Simulation summary

molybdenum sulfide MoS₂, S knock-on, 2H polytype, bonded to 3 Mo, 150-atom cell at 0 K, r2SCAN+rVV10 lattice, recoil about 3° off [0001] and 47° from a bonded neighbour, impact parameter 0.2 Å to the S atom 3.1 Å ahead, single trajectory at 32.6 eV recoil energy by r²SCAN molecular dynamics -> number of molybdenum vacancies remaining 0.00, number of sulfur vacancies remaining 1, number of displaced atoms remaining (interstitial, off-site or antisite) 2, number of atoms relocated to another lattice site of their own species 1, final displacement of the primary knock-on atom 3.0 Å